First-principles data

ωB97M-V//ωB97X-D3(BJ) gives gaseous Mn(iPr-amd)2 (name: bis(N,N'-diisopropylacetamidinato)manganese) (remark: the ion is at best metastable) a Mn-centred 4s character of the orbital holding the additional electron in the structurally relaxed anion of 49 %, a N-centred 2p character of the orbital holding the additional electron in the structurally relaxed anion of 8 %, a contribution from outside the free atoms' occupied shells to the extra electron's orbital in the optimised anion of 35 % and an rms radius of the added electron's orbital at the anion equilibrium geometry of 2.5 Å.